Computed values

CaMgIn2 (Fm-3m) | GGA-PBEsol | longitudinal speed of sound in a polycrystal 3.747 km/s | transverse speed of sound in a polycrystal 2.058 km/s | elastic Debye temperature 234.9 K